| formula | space group | system | method | result |
|---|---|---|---|---|
| cubic Cl6CuRb2Sb | No. 225 | 121Sb Mössbauer resonance | r²SCAN+rVV10 | Sb isomer shift δ (vs. InSb) -10.04 mm/s; signed quadrupole coupling constant (QCC) of Sb 0.00 mm/s |
| rhombohedral Ag6Al2Zn3 | No. 166 | - | DFT-r2SCAN | average Ag Bader charge -0.32 e; average Zn Bader charge 0.19 e; average Al Bader charge 0.69 e |
| monoclinic C6H6N2O | No. 14 | - | r²SCAN+rVV10 | 2p-projected electron count per C site in the occupied bands 2.7; normalized first moment of the occupied C 2p projected density of states about the VBM -4.86 eV; 1s-projected electron count per H site in the occupied bands 0.6; normalized first moment of the occupied H 1s projected density of states about the VBM -6.15 eV; 2p-projected electron count per O site in the occupied bands 4.7; normalized first moment of the occupied O 2p projected density of states about the VBM -2.95 eV |
| orthorhombic Nb14RhSn | No. 65 | - | DFT-r2SCAN | DOS(EF) (with SOC) 0.93 per eV per atom |